Simulation summary

According to DFT-HSE06, InSb₂O₄Br (#123) has an optical transition energy (median) of 6.573 eV.
According to DFT-PBEsol, ordered Ba₀.₅Sr₀.₅BiCuS₃ (#38) has an optical transition energy (median) of 4.100 eV and a formation energy referenced to the Cmcm phases of BaBiCuS₃ and SrBiCuS₃ of 2.601 meV per atom.
According to DFT-PBEsol, Tl₃WO₃F₃ (#146) has an optical transition energy (median) of 6.235 eV.
According to mBEEF, K₂Ag₂TiS₄ (#1) has an optical transition energy (median) of 4.986 eV.